Simulation summary

Ge1 Pd1 Pt1 Si1 (Pm), on the lattice of CoPtGeSi; GGA-PBE; average nearest-neighbor distance: 2.412 Å; average of the 10 shortest interatomic distances from the Pd site: 2.629 Å
ZrTi2TaVN5 (Imm2), -4.5% uniaxial strain along [001], other dimensions held; GGA-PBE; average nearest-neighbor distance: 2.102 Å; shortest bond length from Ta to its first coordination sphere: 2.118 Å; maximum distance from Ta to its first-shell neighbors: 2.179 Å